First-principles data

## antipolar o-Hf0.5Zr0.5O2 (001) film (Pbca, freestanding, 6 cation layers thick), indexed with a = 10.0 Å, b = 5.2 Å, c = 5.1 Å, alternating Hf/Zr planes, +1.5% in-plane biaxial strain, unpassivated
r2SCAN+rVV10 results
remark: not checked against measurements; it may have no barrier to the lower form; only metastable
absolute in-plane polar displacement of the cations with respect to the anions at mid-film: 0.043 Å
absolute value of the out-of-plane polar displacement u_OOP (cations relative to anions, slab centre): 0.000 Å